{"compound": "orthorhombic intermetallic AuCuSn2", "space_group": "Imm2", "system": "+2% biaxial strain in the (010) plane", "method": "rev-vdW-DF2", "density of states within about 0.4 eV of the Fermi energy [states/eV per atom]": 0.360}
{"compound": "orthorhombic barium magnesium hafnium arsenide Ba3Mg2Hf3As10", "space_group": "Amm2", "system": "on the lattice of Ba3Mg2Hf3Sb10", "method": "revPBE", "density of states within about 0.4 eV of the Fermi energy [states/eV per atom]": 0.380}
{"compound": "orthorhombic lutetium palladium germanide Lu4PdGe8", "space_group": "Pmm2", "system": "at 2.5 GPa", "method": "GGA-PBEsol", "density of states within about 0.4 eV of the Fermi energy [states/eV per atom]": 0.342}
{"compound": "parkerite-type Bi2Pd3Se2", "system": "+1% biaxial strain in the (010) plane", "method": "GGA-PBE", "density of states within about 0.4 eV of the Fermi energy [states/eV per atom]": 0.340, "energy difference ΔE with respect to the unstrained lattice [meV/atom]": 1.019, "average in-plane normal stress (+ tensile, − compressive) [GPa]": 0.724}
{"compound": "trigonal VMo3S7Se", "space_group": "P3m1", "method": "rev-vdW-DF2", "density of states within about 0.4 eV of the Fermi energy [states/eV per atom]": 0.179, "spin polarization near EF [%]": -16.99, "maximum local spin moment [μB]": 0.688}
{"compound": "monoclinic titanium vanadium oxide Ti3VO8", "space_group": "C2/m", "method": "WC", "remark": "doubtful", "density of states within about 0.4 eV of the Fermi energy [states/eV per atom]": 0.277, "spin polarization near EF [%]": 89.06}
{"compound": "HfMo2N3", "space_group": "P63/mmc", "system": "+2% biaxial strain in the (11-20) plane", "method": "r²SCAN", "density of states within about 0.4 eV of the Fermi energy [states/eV per atom]": 0.341, "energy difference ΔE with respect to the unstrained lattice [meV/atom]": 17.37, "average in-plane normal stress (+ tensile, − compressive) [GPa]": 13.28}
{"compound": "C14 Laves phase CaLi2", "space_group": "P63/mmc", "method": "GGA-PBEsol", "density of states within about 0.4 eV of the Fermi energy [states/eV per atom]": 0.711, "modulus of rigidity (Hill average) [GPa]": 8.41, "Young's modulus E in the Hill approximation [GPa]": 21.51, "single-crystal elastic constant C11 [GPa]": 28.29, "single-crystal elastic constant C12 [GPa]": 11.59, "single-crystal elastic constant C13 [GPa]": 8.88}
{"compound": "trigonal zirconium molybdenum nitride ZrMoN2", "space_group": "P-3m1", "system": "P-3m1 order with 25% unlike pairs", "method": "r²SCAN", "density of states within about 0.4 eV of the Fermi energy [states/eV per atom]": 0.393, "E − E(P3m1 ordering) [meV/atom]": -12.63}
{"compound": "orthorhombic niobium phosphide Nb2P5", "space_group": "Pnma", "method": "GGA-PBE", "density of states within about 0.4 eV of the Fermi energy [states/eV per atom]": 0.361}
{"compound": "tetragonal intermetallic ZrTaCu2", "space_group": "P4mm", "system": "at 6 GPa", "method": "GGA-PBE", "density of states within about 0.4 eV of the Fermi energy [states/eV per atom]": 0.850}
{"compound": "Ti5CoSb2", "space_group": "I4/mcm", "method": "r2SCAN+rVV10", "density of states within about 0.4 eV of the Fermi energy [states/eV per atom]": 1.165}